Within rev-vdW-DF2, Se3 Te1 W2 [No. 156] (+1% (0001) biaxial strain) is found to have an out-of-plane strain normal to (0001) of -0.460 %.
Within PBEsol, Al2 Mg3 O6 [No. 160] (-0.8% (0001) biaxial strain) is found to have an out-of-plane strain normal to (0001) of 0.522 %.
Within PBEsol, Cu3TeS3Cl [R3m] (+1% biaxial strain in the (0001) plane) is found to have an out-of-plane strain normal to (0001) of -0.752 %.
Within PBEsol, Cd3HgTe4 [P3m1] (-0.5% biaxial strain in the (0001) plane) is found to have an out-of-plane strain normal to (0001) of 0.385 %.
Within PBEsol, hcp Mg [P63/mmc] (+1% biaxial strain in the (0001) plane) is found to have an out-of-plane strain normal to (0001) of -0.598 %.
MgZn5O6 [R3] (-1% biaxial strain in the (0001) plane) was studied in PBE, where its out-of-plane strain normal to (0001) equals 0.927 %.
Within PBEsol, GaP [R-3m] (-1.5% biaxial strain in the (0001) plane) is found to have an out-of-plane strain normal to (0001) of 0.508 %.
Mo1 S2 Se2 Sn1 [No. 156] (+1.6% (0001) biaxial strain) was studied in PBE+D3(BJ), where its out-of-plane strain normal to (0001) equals -1.417 %.
wurtzite cadmium telluride [No. 186] (-0.5% (0001) biaxial strain) was studied in PBEsol, where its out-of-plane strain normal to (0001) equals 0.400 %.
Co9 Fe1 Mn1 Pt1 [No. 156] (+2% (0001) biaxial strain) was studied in PBE, where its out-of-plane strain normal to (0001) equals -1.155 %.
N4 Nb2 Ti1 Zr1 [No. 160] (-2% (0001) biaxial strain) was studied in r2SCAN, where its out-of-plane strain normal to (0001) equals 2.004 %.
TiSnS3Se [P3m1] (-4.5% biaxial strain in the (0001) plane) was studied in PBE+D3(BJ), where its out-of-plane strain normal to (0001) equals 2.787 %.
Within PBEsol, In1 N2 Sc1 [No. 166] (+2% (0001) biaxial strain) is found to have an out-of-plane strain normal to (0001) of -1.059 %.
Within PBE, neodymium oxyselenide [No. 164] (-1% (0001) biaxial strain) is found to have an out-of-plane strain normal to (0001) of 0.746 %.
Within rev-vdW-DF2, Ge2SbGaTe5 [P3m1] (-2.4% biaxial strain in the (0001) plane) is found to have an out-of-plane strain normal to (0001) of 2.511 %.
Within PBE, Al3 Ga1 O6 [No. 146] (+0.8% (0001) biaxial strain) is found to have an out-of-plane strain normal to (0001) of -0.419 %.